{"compound": "alpha-trimagnesium dibismuthide", "lab value": "formation enthalpy = -126.8 kJ/mol, or -0.2628 eV/atom", "method": "DFT-r2SCAN", "heat of formation [eV/atom]": -0.31}
{"compound": "ordered In0.5Al0.5N", "space_group": "I-42d", "method": "LAK", "remark": "doubtful: it includes the strain energy of another functional's geometry", "heat of formation [eV/atom]": -0.85}
{"compound": "ordered Mg0.5Zn0.5S0.75Se0.25", "space_group": "P3m1", "method": "DFT-r2SCAN", "heat of formation [eV/atom]": -1.25}
{"compound": "Mg4HfSnO8", "space_group": "P2/m", "method": "DFT-PBE", "heat of formation [eV/atom]": -2.63}
{"compound": "SrLa", "space_group": "R-3m", "method": "PET-MAD-S 1.6 (machine-learned potential)", "heat of formation [eV/atom]": 0.13}
{"compound": "ordered PbS0.5Se0.5", "space_group": "Pmm2", "method": "DFT-r2SCAN", "remark": "doubtful: it includes the strain energy of another functional's geometry", "heat of formation [eV/atom]": -0.66}
{"compound": "Pd2RuNiGe2", "space_group": "P-6m2", "method": "DFT (LDA)", "remark": "doubtful: it includes the strain energy of another functional's geometry", "heat of formation [eV/atom]": -0.25}
{"compound": "CoAgGe2", "space_group": "Pmn2_1", "method": "MACE-MPA-0 (machine-learned potential)", "heat of formation [eV/atom]": 0.07}
{"compound": "SrCaFeBiO6", "space_group": "F-43m", "method": "DFT-PBEsol", "remark": "not the ground state", "heat of formation [eV/atom]": -1.87}
{"compound": "Y2PCl3", "space_group": "P4/mmm", "method": "DFT-PBE", "remark": "doubtful: it includes the strain energy of another functional's geometry", "heat of formation [eV/atom]": -1.78}
{"compound": "KLaSn2O6", "space_group": "P4/mmm", "method": "WC", "heat of formation [eV/atom]": -2.19}
{"compound": "NaNbOH3", "space_group": "P-1", "method": "DFT-r2SCAN", "remark": "doubtful: it includes the strain energy of another functional's geometry", "heat of formation [eV/atom]": -0.69}